Task: estimate the GGA-PBE result for rhombohedral Ti₂Si₃C₅ (space group R3m, No. 160) (remark: doubtful).
Answer: me* 1.00 m0